First-principles data

When a Σ9(114) grain boundary in Mo with O in hole 3 and O for its roomy atom and O for its tight atom is calculated with r2SCAN (CP2K, on a learned potential's structure), the grain boundary specific resistivity is 1.538 fΩ m².
We ran LDA (SIESTA, unrelaxed, minimal basis) on a Σ27(115) grain boundary in Cu with S for its roomy atom and found that its grain boundary specific resistivity is 0.6361 fΩ m².
When a (20-23) grain boundary in Ru with its tight atom taken out is calculated with LDA (CP2K, on a learned potential's structure), the grain boundary specific resistivity is 0.6728 fΩ m².
We ran r2SCAN (CP2K, on a learned potential's structure) on the copper Σ5(310) boundary with an interstitial carbon impurity at site #1 and found that its grain boundary specific resistivity is 0.6111 fΩ m².
When a (20-21) GB in Ru with O inserted in interstice 1 is calculated with LDA (SIESTA, unrelaxed, minimal basis), the grain boundary specific resistivity is 0.3641 fΩ m².
When a Σ5(310) grain boundary in Cu with its tight atom taken out is calculated with LDA (SIESTA, on a learned potential's structure, single-ζ), the grain boundary specific resistivity is 0.1596 fΩ m².
When the Cu Σ19(331) GB (2× supercell) with co-segregated C (interstitial site 1) and S (small-volume substitutional site) is calculated with LDA (CP2K, unrelaxed, minimal basis), the grain boundary specific resistivity is 0.7665 fΩ m².
We ran r2SCAN (our DFT code, on a learned potential's structure) on a (20-21) grain boundary in ruthenium doped substitutionally with carbon at the site of small local atomic volume and found that its grain boundary specific resistivity is 0.7502 fΩ m².
We ran r2SCAN (our DFT code, on a learned potential's structure) on the Ru (10-11) GB with S_i at site 1 in a 2× cell and found that its grain boundary specific resistivity is 0.6556 fΩ m².
When a Σ11(113) CSL boundary in Co decorated with B in interstice 1 and H in interstice 3 is calculated with LDA (SIESTA, relaxed, single-ζ), the grain boundary specific resistivity is 0.5849 fΩ m².
We ran r2SCAN (CP2K, on a learned potential's structure) on a Σ5(310) grain boundary in W with F for its roomy atom and found that its grain boundary specific resistivity is 1.557 fΩ m².
When a Σ5(210) grain boundary in rhodium with silicon atoms occupying interstices 1 and 2 is calculated with LDA (CP2K, on a learned potential's structure), the grain boundary specific resistivity is 1.118 fΩ m².